Calculated properties

Compound & Symmetry & Theory & Result & observed \\
\hline
Ga3Rh & Cmcm, No. 63 & r2SCAN & R(450 nm) 52 %; R(550 nm) 51 %; R(633 nm) 50 %; R(650 nm) 50 % & - \\
I6PbSr2 & C2/m, No. 12 & r2SCAN shifted to the HSE06 gap+SOC & n(589 nm) at 35° from c 2.19; principal refractive index at 589 nm (43° from a) 2.22; refractive index n along [010] at λ = 589 nm 2.27 & - \\
Bi2In9Zn & P4/mmm, No. 123 & r2SCAN & first-neighbor distance r(In–In) 3.10 Å; dNN(Zn–In) 3.10 Å; dNN(In–Bi) 3.25 Å & - \\
Al2Sc5 & R-3m, No. 166 & r2SCAN & ΔHf -0.3 eV/atom & - \\
Br3CsHg & C2/c, No. 15 & r2SCAN+rVV10 shifted to the HSE06 gap & calculated offset of the absorption onset above the band gap 0.47 eV; direct-transition absorption onset at α = 10 × 10⁴ cm⁻¹ 3.04 eV; absorption coefficient at 589 nm from direct transitions 0.00 per μm; ideal solar conversion efficiency of a 0.5 micron thick PV cell without phonon-assisted absorption 10.4 % & - \\
SrO & Pm-3m & r2SCAN shifted to the HSE06 gap & n∞ 1.95; ion-clamped dielectric constant 3.79; real refractive index (589 nm) 1.98; Abbe's number 37; direct-transition absorption onset at α = 1 × 10⁴ cm⁻¹ 4.39 eV; calculated offset of the absorption onset above the band gap 0.07 eV & SrO (rock-salt, Fm-3m): refractive index 1.87 (at 589 nm), electronic permittivity 3.2 \\
Sr2CuGe & P21/m & r2SCAN & principal component of the electric field gradient at the copper site -7.95 ×10²¹ V/m²; Cu quadrupolar asymmetry parameter ηQ 0.89; unsigned quadrupole coupling constant (QCC) of Cu 42.3 MHz; highest nuclear quadrupole resonance frequency of copper 23.8 MHz; principal component of the electric field gradient at the germanium site 4.84 ×10²¹ V/m²; Ge quadrupolar asymmetry parameter ηQ 0.03 & - \\
Ag2Ni2PtO6 & C2/m & r2SCAN+U & Fermi-level DOS projected onto Ag 4d orbitals (per eV per Ag atom) 0.24; Fermi-level DOS projected onto Ni 3d orbitals (per eV per Ni atom) 0.27; Fermi-level DOS projected onto Pt 5d orbitals (per eV per Pt atom) 0.35; Fermi-level DOS projected onto O 2p orbitals (per eV per O atom) 0.33 & - \\
C3Nb4Si MAX phase & - & r2SCAN & average QTAIM atomic volume of Nb 11.8 Å³; average QTAIM atomic volume of Si 18.5 Å³; average QTAIM atomic volume of C 11.6 Å³ & - \\
PtRhSnTi & I-4m2, No. 119 & r2SCAN & imaginary part of the dielectric constant due to interband transitions at 3 eV 21; imaginary part of the dielectric constant due to interband transitions at 5 eV 7.4 & - \\
RbS4Tl & P1, No. 1 & r2SCAN+rVV10 & calculated direct band gap 2.02 eV; calculated band gap with SOC 1.67 eV & - \\
La2CoNi3Si4 & P-4m2 & r2SCAN & average QTAIM atomic volume of La 19.9 Å³; average QTAIM atomic volume of Co 14.0 Å³; average QTAIM atomic volume of Ni 14.2 Å³; average QTAIM atomic volume of Si 16.6 Å³ & - \\
CsCoAmS3 & Cmcm & HSE06 & calculated direct band gap 1.05 eV & - \\
Ca2LuSe3 & P-3m1, No. 164 & r2SCAN & T_lum (film thickness 10 nm) 92 %; hyperbolic bandwidth 0.43 eV; average interband dielectric loss factor ε″ over the 800–2500 nm band 6.4 & - \\
MnO6Sr2U & P2_1/c, No. 14 & r2SCAN+U & magnetisation μ0M 0.41 T & - \\
AsLa4NSe2 & P2/m, No. 10 & r2SCAN+rVV10 & per-atom electron population of the occupied La(5d) states 1.8; EF-referenced center of mass of the occupied La 5d partial DOS -2.76 eV; per-atom electron population of the occupied La(4f) states 0.2; EF-referenced center of mass of the occupied La 4f partial DOS -2.34 eV; per-atom electron population of the occupied As(4s) states 1.4; EF-referenced center of mass of the occupied As 4s partial DOS -10.49 eV & - \\